Computed values

We ran HSE06 on interstitial-type O defect near the boundary of non-crystalline ZrO2 on non-crystalline Al2O3 (z = 5.3 Å into a-ZrO2 (z = 0 at interface 1), nearest bonded atoms 3 Zr at q = +2 and 3 Zr at q = -2) (remark: one site in one model; the glass itself may hold the carrier; the defect moves or rebonds away from this site; not converged with the cell's size; its depth differs with its charge; this method missed its lab check) and found that its transition level above valence band of amorphous ZrO2 (+2/0) is 0.70 eV, its transition level below conduction band of amorphous ZrO2 (+2/0) is 4.36 eV, its transition level above valence band of amorphous Al2O3 (+2/0) is 0.73 eV and its transition level below conduction band of amorphous Al2O3 (+2/0) is 4.71 eV.
When a surface Ti atom (bonded to 5 N and H, and to B of the adsorbate; 0.1 Å below the adsorbate-free surface's top heavy atom) beside the adsorbed product of the step BH3 → BH2* + H* on pristine TiN(100) (adsorption density 0.86 nm⁻²) is calculated with RPBE ΔSCF on r²SCAN+rVV10 geometries (remark: its lab check passed, but had no case like this; the product may have lower forms), the core-level Ti 2p3/2 binding-energy shift (relative to the substrate's own line) is 0.11 eV.